Computed values

crystal & symmetry & case & functional & remark & result \\
\hline
4H-CSi & #186 & F incorporated on the C sublattice neighboring Ti incorporated on the Si sublattice, 4H polytype, charge +1, on the C site with 4 Si at 1.88 to 1.90 Å and the Si site with 4 C at 1.88 to 1.89 Å, atom: F with 2 Si at 1.85 Å and 1 Ti at 2.14 Å, part of the defect & r2SCAN ΔSCF & such values missed their lab check, which had only other elements & ΔEB(F 1s) relative to F_C (q = +1) 0.45 eV; initial-state contribution to the F 1s core-level shift relative to substitutional F on the C site in charge state +1 0.53 eV; final-state relaxation contribution to the F 1s BE shift (reference: F on the C sublattice at charge +1) -0.08 eV \\
clean MgO(100) & - & F atom (bonded to C; F-C 1.37 Å) of intact adsorbed hexafluorobutadiene, surface concentration Γ = 0.71 nm⁻² & r2SCAN ΔSCF on r2SCAN+rVV10 geometries & not checked against measurements; at best metastable, as a reacted form is lower & F 1s core-level shift relative to F bonded to C in gas-phase C4F6 (heavy-atom neighbor at 1.35 Å) -2.78 eV; initial-state part of the F 1s shift (relative to F bonded to C in gaseous C4F6, 1.35 Å from its heavy neighbour) -1.71 eV; final-state (screening) part of the F 1s shift (relative to F bonded to C in gaseous C4F6, 1.35 Å from its heavy neighbour) -1.07 eV \\
bare wurtzite ZnO(10-10) & - & F atom (in F4W; bonded to W, and to Zn of the surface) of the adsorbed product of the step WF5* → WF4* + F* (earlier: WF6 dissociates at its bond to F), coverage 0.75 per nm² & HSE06 ΔSCF on r2SCAN+rVV10 geometries & not checked against measurements; the product may have lower forms; less sure, as electrons probably drifted into a level that the hole pulls down & chemical shift ΔEb of the fluorine 1s binding energy relative to fluorine bonded to tungsten in WF6 vapour -3.18 eV \\
α-cristobalite SiO2 (101) with silanol number αOH = 4.9 nm⁻² (single silanols) & - & F atom (in F4P; bonded to P; F-P 1.60 Å; one of 2 alike) of reacted PF5 (split into F4HOP (with OH from the slab, with no bond to the surface) and F (on Si)), surface concentration Γ = 0.61 nm⁻² & r2SCAN ΔSCF on r2SCAN+rVV10 geometries & not checked against measurements; other products may be lower & F 1s BE shift from the 5-atom average of F bonded to P in gas-phase PF5 -2.22 eV; initial-state effect on the fluorine 1s binding-energy shift with respect to F bound to P in gas-phase PF5, an average over 5 such atoms -1.48 eV; final-state (screening) contribution to the F 1s binding-energy shift relative to F bonded to P in gaseous PF5, averaged over 5 such atoms -0.74 eV \\